Y₂Zr₂O₇ (yttrium zirconate) (space group C2/m), substitutional N on the O site (4-fold site), sublattice concentration 1/21; TASK; total magnetic moment per cell 0.991 μB; highest spin moment of any atom 0.587 μB
Na₂ThF₆ (space group P3̄1m), neutral F vacancy, 27 atoms per supercell; DFT (r2SCAN); total magnetic moment per cell 1 μB; highest spin moment of any atom 0.147 μB
Fe₆CoNi₃ (space group P4mm), substitutional Ag on the Fe site (site 1 of 6), 16.7% Ag substitution; hybrid DFT (HSE06); total magnetic moment per cell 19.83 μB; highest spin moment of any atom 3.421 μB
Cd₂SnSiO₆ (space group R3), neutral Cd on the Sn site, 40 atoms per supercell; optB88-vdW; total magnetic moment per cell 1.999 μB; highest spin moment of any atom 0.222 μB
MgAg₂SnSe₄ (space group I4̄2m), substitutional As on the Se site, 5% As substitution; r2SCAN+D3(BJ); total magnetic moment per cell 1 μB; highest spin moment of any atom 0.322 μB
In₄AlSb₅ (space group I4̄), substitutional Ti on the Al site, sublattice concentration 1/4; DFT (PBEsol) (remark: doubtful: the moment doesn't fit the electron count, so bands are partly filled on this k-mesh); total magnetic moment per cell 0.750 μB; highest spin moment of any atom 0.650 μB
Ti₃SeO₈ (space group P1), substitutional N on the O site (site 3 of 8), sublattice concentration 1/24; DFT-LDA; total magnetic moment per cell 1 μB; highest spin moment of any atom 0.811 μB
Hg5ZnTe6 (space group P3m1), neutral Hg vacancy (site 5 of 5), 48-atom cell; DFT (PBEsol) (remark: doubtful); total magnetic moment per cell 0.473 μB; highest spin moment of any atom 0.034 μB
Fe₃Co₃Ni₄ (space group P3m1), substitutional Cu on the Ni site (next to 3 Fe and 9 Ni), 6.25% Cu substitution; DFT (PBEsol) (remark: doubtful: differences from other cells or methods may come from unequal k-meshes, smearings or other settings); total magnetic moment per cell 57.01 μB
Ga5Al3P5As3 (space group Pm), O substituting for P (site 5 of 5), 1 in 10; BEEF-vdW (remark: doubtful: the moment doesn't fit the electron count, so bands are partly filled on this k-mesh); total magnetic moment per cell 0.873 μB; highest spin moment of any atom 0.212 μB
Ca₂Al₂Se₅ (space group P3̄m1), neutral Se vacancy (6-fold site), 36 atoms per supercell; GAM (remark: doubtful); total magnetic moment per cell 0.222 μB; highest spin moment of any atom 0.006 μB
Mg₃Cd₃Zn₂O₈ (space group Amm2), neutral Cd vacancy (site 1 of 2), 32 atoms per supercell; DFT (PBEsol) (remark: doubtful); total magnetic moment per cell 0.341 μB; highest spin moment of any atom 0.035 μB
Li2TaNbO6 (space group P4mm), Ti substituting for Nb, 1 in 4; MS-B86bl; total magnetic moment per cell 1 μB; highest spin moment of any atom 0.190 μB
Al₄CO₄ (aluminum tetraoxycarbide) (space group Cmc2₁), substitutional Pb on the Al site (site 3 of 3), 12.5% Pb substitution; r2SCAN+SOC; total magnetic moment per cell 0.992 μB; highest spin moment of any atom 0.282 μB; maximum magnitude of the site-projected orbital moment 0.003 μB
2H-niobium diselenide (space group P6₃/mmc), substitutional Ru on the Nb site, sublattice concentration 1/8; r2SCAN-L (remark: doubtful: a missing or small moment may come from starting with too little spin, or none); total magnetic moment per cell 0.036 μB; highest spin moment of any atom 0.016 μB
Y2Sc2GaN5 (space group R3m), neutral Y vacancy (site 2 of 2), 30-atom cell; DFT (PBEsol) (remark: doubtful); total magnetic moment per cell 0.971 μB